Computed values

formula	symmetry	functional	result
Rb$_{2}$Tl$_{2}$Br$_{5}$ (rubidium thallium bromide)	Ima2	r²SCAN+rVV10	mean Bader effective charge Q$_{B}$ of Rb 0.87 e; mean Bader effective charge Q$_{B}$ of Tl 0.77 e; mean Bader effective charge Q$_{B}$ of Br -0.66 e
La-Pt-Ga compound La$_{2}$PtGa$_{7}$	P4mm	r2SCAN meta-GGA	mean Bader effective charge Q$_{B}$ of La 1.52 e; mean Bader effective charge Q$_{B}$ of Pt -1.54 e; mean Bader effective charge Q$_{B}$ of Ga -0.21 e